First-principles data

GFN1-xTB (tight binding) gives ruthenium nickel silicide (RuNi3Si8) (space group Cmmm, orthorhombic) (remark: without LO-TO splitting) a highest zone-center phonon frequency of 302 cm⁻¹.
SCAN gives trimolybdenum phosphide (space group I-42m, tetragonal) a density of states within about 0.4 eV of the Fermi level of 0.641 states/eV per atom.
PBEsol predicts that a two-dimensional structure of hafnium zirconium sulfide (HfZr2S6) (uniaxial strain ε_yy = +1.5%, y in-plane and ⊥ shortest lattice vector) has an energy relative to the unstrained cell of 1.899 meV/atom and a uniaxial stress, positive in tension of 1.127 N/m.
PBEsol predicts that 4H-silicon carbide (space group P63mc, hexagonal) (P = 2.5 GPa) has a lowest optical phonon at the zone centre (negative if imaginary) of 189.1 cm⁻¹.
PBEsol+D3 predicts that MgZnCl4 (space group C2/m) has a volume of 20.7 Å³ per atom.
PBEsol gives a two-dimensional structure of tungsten tin sulfide (WSnS4) a mean distance to the nearest neighbour of 2.427 Å, a height between the outermost atoms of 2.846 Å, a lattice constant a of 3.419 Å, a lattice constant b of 6.486 Å and a mean distance from the W site to its 6 nearest neighbours of 2.409 Å.
PBE predicts that cobalt niobium silicide (CoNbSi2) (space group Pmmm, orthorhombic) (same cell size and shape as CoVSi2) has a calculated band gap of 0.00 eV.
PBEsol gives SnSiO4 (space group P63mc) (remark: doubtful) a hole mass (harmonic mean over directions) of 2.800 m_e.